First-principles data

According to transition-state theory on ωB97M-V//r²SCAN+rVV10, MoO2Cl2 adsorbed on a full inhibitor layer of (dimethylamino)trimethylsilane (bound by SiMe3(NMe2) + F* → C2H6N* + SiC3H9F; 2.5 per nm²) on amorphous HfO2 bearing 6.7 fluorine atoms per square nanometer (lateral cell area: 1.19 nm²) (remark: not checked against measurements; one patch of a glass that a learned potential made; the slab has a lower form; with estimated vibrations) has an activation energy for molecular desorption from the Arrhenius equation at 400 °C of 1.20 eV, a log10 of the molecular desorption rate constant in s⁻¹ at 250 °C of 6.4, a log10 of the molecular desorption rate constant in s⁻¹ at 400 °C of 9.0 and a log10 of the molecular desorption rate constant in s⁻¹ at 550 °C of 10.6.
According to transition-state theory on r²SCAN+rVV10, MoO2Br2 adsorbed on a full inhibitor layer of butanethiol (bound by BuSH → C4H9S* + ½ H2; 6.1 per nm²), less one molecule per cell, on clean W(110) (10 Pa gas pressure, 1.48 nm² cell) (remark: not checked against measurements; it binds more strongly between the inhibitors; the adsorbed precursor is ionized, so this holds only at about one per cell; the reference layer relaxed to a lower form; with estimated vibrations) has a log₁₀ of the equilibrium fractional surface coverage of the undissociated molecule at 400 °C, reactions excluded of -5.7.
According to transition-state theory on rev-vdW-DF2//r²SCAN+rVV10, the reaction Mo(CO)6 → Mo(CO)5* + CO* at a full inhibitor layer of acetylacetone (enol) (bound by Hacac → C5H7O2* + ½ H2; 3.4 per nm²) on pristine TiN(100) (10 Pa gas pressure, 1.78 nm² cell) (remark: not checked against measurements; its electronic state is in doubt; the product can fall back, so it assumes a further step that takes 1 s; with estimated vibrations) has a log10(r_net / s⁻¹) per site at 150 °C, competing reactions neglected of -30.2, a log10(r_net / s⁻¹) per site at 250 °C, competing reactions neglected of -27.5 and a log10(r_net / s⁻¹) per site at 350 °C, competing reactions neglected of -25.6.
At the transition-state theory on optB88-vdW//r²SCAN+rVV10 level, the reaction Cu(hfac)2 → Cu(hfac)* + hfac* (Cu(hfac)2 = bis(hexafluoroacetylacetonato)copper) on clean Ru(0001) (10 Pa gas pressure, 1.57 nm² cell) (remark: r2SCAN+rVV10 missed its lab check on sticking probabilities; a higher saddle may lie on the way; an unconfirmed saddle; crowded by its periodic images; the adsorbed molecule has a nearly broken bond; with estimated vibrations) shows a log10 of the rate constant from the adsorbed state in s⁻¹ at 250 °C of 6.5.
According to transition-state theory on r²SCAN+rVV10, the reaction Ta(NtBu)(NMe2)3 → Ta(NtBu)(NMe2)2* + NMe2* (Ta(NtBu)(NMe2)3 = (tert-butylimido)tris(dimethylamido)tantalum) at a full inhibitor layer of aniline (bound by aniline → C6H6N* + ½ H2; 5.4 per nm²), less one molecule per cell, on clean Cu(111) (10 Pa gas pressure, 1.48 nm² cell) (remark: not checked against measurements; a surface atom is drawn up, over an unknown barrier; from a constrained structure, not a true saddle; the inhibitors move aside, over an unknown barrier; with estimated vibrations) has a base-10 logarithm of the Arrhenius A factor for reaction from the adsorbed precursor state in s⁻¹ at 250 °C of 10.5 and a log10 of the rate constant from the adsorbed state in s⁻¹ at 250 °C of -19.6.
According to transition-state theory on optB88-vdW//r²SCAN+rVV10, the reaction O-[C3H9Si]* + HfCl4 → O-HfCl3* + [C3H9Si]Cl at a full inhibitor layer of (dimethylamino)trimethylsilane (bound by SiMe3(NMe2) → SiC3H9* + C2H6N*; 0.7 per nm²) on a-SiO2 in the dried state (surface concentration of free OH: 1.4/nm²) with Si sites that are strained and exposed (10 Pa gas pressure, 1.45 nm² cell) (remark: not checked against measurements; one patch of a glass that a learned potential made; the slab has a lower form; with estimated vibrations) has a log10(r_net / s⁻¹) per site at 150 °C, competing reactions neglected of -15.6, a log10(r_net / s⁻¹) per site at 250 °C, competing reactions neglected of -12.9 and a log10(r_net / s⁻¹) per site at 350 °C, competing reactions neglected of -11.0.